First-principles data

At the PBEsol + Landauer transport level, Al at the (202̄1)[12̄10] symmetric tilt boundary in hexagonal close-packed Ru (substituting for Ru, 1.39 solute atoms per nm²) (remark: the same calculation in r2SCAN missed its lab check on pure metals' clean boundaries; may not be converged) shows an excess specific resistance relative to the clean boundary of 0.099 fΩ m², an ASR (area-specific resistance) of 0.571 fΩ m², a mean electron reflection probability of 46.0 % and a Landauer conductance per unit cross-sectional area of 0.8063 ×10¹⁵ S/m². According to LAK + Landauer transport, Zn at the Σ9 symmetric tilt GB in fcc Cu with boundary plane (221) and tilt axis [11̄0] (substituting for Cu, 1.3 solute atoms per nm²) (remark: the same calculation in r2SCAN missed its lab check on pure metals' clean boundaries; may not be converged) has an excess specific resistance relative to the clean boundary of -0.006 fΩ m², an ASR (area-specific resistance) of 0.249 fΩ m², a mean electron reflection probability of 22.1 % and a Landauer conductance per unit cross-sectional area of 0.8870 ×10¹⁵ S/m². According to LAK + Landauer transport, O on an interstitial site of the asymmetric 48.9° Σ51 grain boundary (1 4̄ 0)/(1̄0 2̄ 7) in bcc Mo (site ranked 10 of 121 from the most stable by a learned potential, 0.81 solute atoms per nm²) (remark: the same calculation in r2SCAN missed its lab check on pure metals' clean boundaries; the solute changed the boundary's structure) has an excess specific resistance relative to the clean boundary of 0.017 fΩ m², an ASR (area-specific resistance) of 1.08 fΩ m², a mean electron reflectance with the (1 4̄ 0) grain as the incident side of 56.9 %, a mean electron reflectance with the (1̄0 2̄ 7) grain as the incident side of 54.8 % and a Landauer conductance per unit cross-sectional area of 0.5158 ×10¹⁵ S/m². According to LAK + Landauer transport, substitutional Cu on Ru sites at the Σ3 (111)[11̄0] STGB in CsCl-structured RuAl (3.24 solute atoms per nm²) (remark: the same calculation in r2SCAN missed its lab check on pure metals' clean boundaries; the solute hardly binds there; the solute's site lies off the boundary plane; the functionals differ widely on the added resistance; may not be converged) has an excess specific resistance relative to the clean boundary of 0.25 fΩ m², an ASR (area-specific resistance) of 1.78 fΩ m², a mean electron reflection probability of 71.2 % and a Landauer conductance per unit cross-sectional area of 0.4004 ×10¹⁵ S/m². According to LAK + Landauer transport, chlorine replacing nickel at a Σ5 (210)[001] symmetrical tilt boundary in CsCl-structured NiAl (1.36 solute atoms per nm²) (remark: the same calculation in r2SCAN missed its lab check on pure metals' clean boundaries; may not be converged) has an excess specific resistance relative to the clean boundary of 0.127 fΩ m², an ASR (area-specific resistance) of 0.978 fΩ m², a mean electron reflection probability of 49.8 % and a Landauer conductance per unit cross-sectional area of 0.5092 ×10¹⁵ S/m². According to PBEsol + Landauer transport, Cu at the Σ11 (113)[11̄0] symmetric tilt grain boundary in fcc Rh (substituting for Rh, 2.78 solute atoms per nm²) (remark: the same calculation in r2SCAN missed its lab check on pure metals' clean boundaries; may not be converged) has an excess specific resistance relative to the clean boundary of 0.089 fΩ m², an ASR (area-specific resistance) of 0.290 fΩ m², a mean electron reflection probability of 40.5 % and a Landauer conductance per unit cross-sectional area of 1.395 ×10¹⁵ S/m². At the r²SCAN + Landauer transport level, Mo at the Σ11 (113)[11̄0] symmetric tilt grain boundary in fcc Ir (substituting for Ir, 1.17 solute atoms per nm²) (remark: this method missed its lab check on pure metals' clean boundaries; the solute hardly binds there; the solute's site lies off the boundary plane; may not be converged) shows an excess specific resistance relative to the clean boundary of 0.060 fΩ m², an ASR (area-specific resistance) of 0.344 fΩ m², a mean electron reflection probability of 41.2 % and a Landauer conductance per unit cross-sectional area of 1.198 ×10¹⁵ S/m².